{"compound": "amorphous gallium zinc oxide with an atomic Ga:Zn ratio of 5:1", "system": "O atom (of a hydroxyl; neighbours Ga at 1.90 Å (which has 4 O), Ga at 2.01 Å (5 O); H at 1.001 Å; 1.0 Å from the defect) at interstitial H (charge -1; as a hydroxyl; nearest metals Ga at 2.3 Å, Ga at 2.4 Å, Ga at 2.6 Å, Zn at 2.7 Å and Ga at 3.1 Å)", "method": "HSE06 on r2SCAN geometries", "remark": "such values missed their lab check; a learned potential made the glass; metals trap two of the electrons", "¹⁷O quadrupole coupling constant (C_Q) [MHz]": 6.09, "electric-field-gradient (EFG) asymmetry η": 0.43}
{"compound": "wurtzite-phase AlN(0001) layer between two platinum (111) contacts held at the same potential", "system": "8 cation planes thick, fcc Pt strained to fit the film, abrupt single-domain model, with 1/3 N added for each outermost cation at its top interface, polarized away from the top interface, planes counted from the interface that the polarization points away from", "method": "r2SCAN+rVV10", "remark": "not checked against measurements; an electrode reconstructed", "PDOS of cation plane 1 at the Fermi level [per eV per cation]": 0.0048, "PDOS of cation plane 2 at the Fermi level [per eV per cation]": 0.00076, "PDOS of cation plane 3 at the Fermi level [per eV per cation]": 6.8e-05, "PDOS of cation plane 4 at the Fermi level [per eV per cation]": 1.6e-05, "PDOS of cation plane 5 at the Fermi level [per eV per cation]": 5.9e-05, "PDOS of cation plane 6 at the Fermi level [per eV per cation]": 0.00042}
{"compound": "AlN(10-10), with one F on each top Al and one H on each top N", "system": "etch step *Al + *NH + HF(g) + HF(g) → *Al-F + *NH-H + HF(g) (HF splitting its H-F bond over Al and NH, with a second HF as the proton's relay), 0.93 nm² cell", "method": "r2SCAN+rVV10", "remark": "the saddle covers only a later part of the step", "Al-F distance at the transition state (a bond that the reaction forms) [Å]": 1.80, "F-H distance at the transition state (a bond that the reaction forms) [Å]": 1.11, "N-H distance at the transition state (a bond that the reaction forms) [Å]": 1.29, "F-H distance at the TS (shorter of the two bonds cleaved) [Å]": 1.18, "F···H distance in the TS, longer of the two bonds that break [Å]": 1.19, "lower-bound value of the transition structure's imaginary frequency [cm-1]": 864}
{"compound": "hexagonal La2O3", "space_group": "P-3m1, trigonal", "system": "Cu_La, charge +1, spin 1/2, about C1 symmetry, nucleus: La with 7 O at 2.26 to 2.80 Å, 2.75 Å from the atom with the most spin", "method": "HSE06", "remark": "a lower, rearranged state exists", "integrated spin magnetization in the atom's Voronoi volume [electrons]": -0.005, "l = 1 component of the spin population in the atom's PAW sphere [electrons]": -0.001, "d-projected spin magnetization within the atom's PAW sphere [electrons]": -0.002}
{"compound": "one Br atom on a free-standing trigonal-prismatic (1H) MoS2 monolayer with one missing S in each face at the closest possible spacing", "method": "r2SCAN+rVV10", "remark": "r2SCAN+rVV10 missed the one such barrier measured; bonds of the sheet break open; new bonds form within the sheet", "ETS for permeation (relative to the free atom) [eV]": 0.83, "through-sheet TS energy relative to ½ Br2 [eV]": 1.98, "saddle-point energy for passage through the sheet, relative to the pristine-sheet adatom [eV]": 1.54}
{"compound": "the gas-phase protolysis Rh(CH2CHCHCH2)Cp + PH3 → Rh(CH2CHCHCH2)(PH2) + CpH", "method": "ωB97M-V//ωB97X-D3(BJ)", "remark": "this method missed its lab check on transition metals' reaction enthalpies", "ΔrH(298 K) [kJ/mol]": 178.0, "molar Gibbs energy change on reaction at 100 °C and a pressure of 1 bar [kJ/mol]": 161.8, "molar Gibbs energy change on reaction at 200 °C and a pressure of 1 bar [kJ/mol]": 157.4, "molar Gibbs energy change on reaction at 300 °C and a pressure of 1 bar [kJ/mol]": 152.9, "molar Gibbs energy change on reaction at 400 °C and a pressure of 1 bar [kJ/mol]": 148.4}
{"compound": "bare W(110)", "system": "Si atom (in SiH2; bonded to 2 H, and to 3 W of the surface) of reacted SiH3Cl (split into SiH3 (on W) and Cl (on W)), coverage 0.88 per nm²", "method": "r2SCAN ΔSCF on r2SCAN+rVV10 geometries", "remark": "not checked against measurements; other products may be lower", "ΔBE(Si 2p3/2) vs. Si bonded to 3 H and Cl in SiH3Cl(g) (adsorbate-free surface work function added) [eV]": -3.37, "initial-state part of the Si 2p3/2 shift (relative to Si bonded to 3 H and Cl in gaseous SiH3Cl, after adding the adsorbate-free surface's work function) [eV]": 0.20, "final-state (screening) part of the Si 2p3/2 shift (relative to Si bonded to 3 H and Cl in gaseous SiH3Cl, after adding the adsorbate-free surface's work function) [eV]": -3.57}
{"compound": "bare rutile SnO2(110)", "system": "ordered monolayer of the carboxylic acid C12H22O2 (R-COOH → RCOO* + H*, R = undec-10-enyl, H* on a surface anion), 3.11 molecules per nm², 2 per cell", "method": "r2SCAN+rVV10 on rev-vdW-DF2 geometries", "remark": "not checked against measurements; sensitive to the slab's thickness", "grafting energy per molecule from the vapour onto the ungrafted surface (favourable when negative) [eV]": -3.39}